Calculated properties

Q: What does r²SCAN+rVV10 give for the Pt(111)/w-Al0.67Sc0.33N(0001)/Pt(111) capacitor in short circuit (8 cation planes thick, ordered alloy with zigzag chains of the rarer cation, fcc Pt strained to fit the film, abrupt single-domain model, polarized from bottom to top, with one N vacancy in the outermost layer at the bottom interface, one per 55 Å², neutral cell, planes counted from the interface that the polarization points away from) (remark: not checked against measurements)?
A: The avg. cation Bader charge, cation plane no. 7 is 2.23 e and the avg. cation Bader charge, cation plane no. 8 is 2.19 e.